SrMgC4 (P42/nnm) | r2SCAN meta-GGA | D_calc: 2.09 g cm⁻³ | formation energy with respect to competing phases: 227 meV atom⁻¹ | E_coh: 5.52 eV per atom
Ru₃GeSi₂ (Pmma, No. 51) | r2SCAN meta-GGA | D_calc: 9.34 g cm⁻³ | formation energy with respect to competing phases: 35 meV atom⁻¹ | E_coh: 5.85 eV per atom | D(EF): 0.14 per eV per atom
Mn₂Sr₂O₄Se (Pnma, No. 62) | r2SCAN meta-GGA | D_calc: 4.64 g cm⁻³ | formation energy with respect to competing phases: -19 meV atom⁻¹ | E_coh: 5.11 eV per atom
CaSmHf3N5 (R3m) | r2SCAN meta-GGA | D_calc: 10.26 g cm⁻³ | formation energy with respect to competing phases: 6 meV atom⁻¹ | D(EF): 0.20 per eV per atom
Ca2SnGeS4 (P31) | r2SCAN meta-GGA | D_calc: 3.50 g cm⁻³ | formation energy with respect to competing phases: 79 meV atom⁻¹ | E_coh: 4.25 eV per atom
CsV6Sn2Sb4 (C2/m) | r²SCAN+rVV10 | D_calc: 6.29 g cm⁻³ | formation energy with respect to competing phases: 76 meV atom⁻¹ | E_coh: 3.97 eV per atom | D(EF): 0.49 per eV per atom
GaNa₃SiO₅ (Pna2₁, No. 33) | r2SCAN meta-GGA | D_calc: 3.17 g cm⁻³ | formation energy with respect to competing phases: 3 meV atom⁻¹ | E_coh: 4.85 eV per atom
AlCo₃₅Y₁₂B₂₄ (Cmmm, No. 65) | r2SCAN meta-GGA | D_calc: 7.28 g cm⁻³ | formation energy with respect to competing phases: 58 meV atom⁻¹ | E_coh: 5.49 eV per atom | D(EF): 0.24 per eV per atom
Be₃Cu (R3m, No. 160) | r2SCAN meta-GGA | D_calc: 4.34 g cm⁻³ | formation energy with respect to competing phases: -6 meV atom⁻¹ | E_coh: 3.94 eV per atom | D(EF): 0.11 per eV per atom
La5Si3 (I4/mcm) | r2SCAN meta-GGA | D_calc: 5.73 g cm⁻³ | E_coh: 4.88 eV per atom; vs observed: density = 5.828 g/cm³ (X-ray)
Ta₄Ti₂C₅ (C2/m, No. 12) | r2SCAN meta-GGA | D_calc: 11.35 g cm⁻³ | formation energy with respect to competing phases: -16 meV atom⁻¹ | E_coh: 8.07 eV per atom | D(EF): 0.14 per eV per atom
AlPtTe (P2₁/c, No. 14) | r²SCAN+rVV10 | D_calc: 9.31 g cm⁻³ | formation energy with respect to competing phases: 108 meV atom⁻¹ | E_coh: 4.76 eV per atom